{"compound": "rock-salt ScSe", "system": "(110) surface plane, t_film = 21.0 Å", "method": "HSE06", "calculated electronic band gap [eV]": 0.00}
{"compound": "InAl4As3Sb2", "space_group": "C2", "system": "(100) surface plane, t_film = 4.7 Å", "method": "HSE06", "surface energy γ [J/m^2]": 1.17}
{"compound": "TiNbSi2As2", "space_group": "P4mm", "system": "neutral missing silicon atom, 24-atom host supercell", "method": "SCAN", "density of states within about 0.4 eV of the Fermi energy [states/eV per atom]": 0.357}
{"compound": "hexagonal Ho2O3", "system": "(0001) surface plane, t_film = 11.5 Å", "method": "HSE06", "remark": "not the ground state", "maximum spin magnetic moment on a single atom [Bohr magnetons]": 3.947}